formula; theory; remark; energy change on replacing one Mo with Ni (solid Mo and ferromagnetic solid Ni reservoirs) [eV]; solute segregation energy (zero at the corresponding site 4.6 Å deep, negative where this site is more stable) [eV]
Ni in place of one Mo atom 2.4 Å below the Si-terminated hexagonal MoSi2(10-11) surface; r2SCAN+rVV10 on rescaled rev-vdW-DF2 geometries; the same calculation in rev-vdW-DF2 missed its lab check on pure metals; 1.03; -0.81